DFT results

r²SCAN run on Ti on Si's site with added H near the interface of nitrided SiO2 on the polar faces of 4H-SiC, 3.1 Å into the 4H-SiC from interface 1, the Si face, (0001), of 4H-SiC against nitrided SiO2 (remark: one site in one model; its depth differs with its charge; not checked against measurements) finished: binding energy (positive if bound) relative to interstitial H 4.9 Å into the 4H-SiC (Fermi level at the VBM of 4H-SiC) = 1.67 eV, binding energy (positive if bound) relative to interstitial H 4.9 Å into the 4H-SiC (Fermi level at mid-gap of 4H-SiC) = 2.29 eV, binding energy (positive if bound) relative to interstitial H 4.9 Å into the 4H-SiC (Fermi level at the CBM of 4H-SiC) = 2.37 eV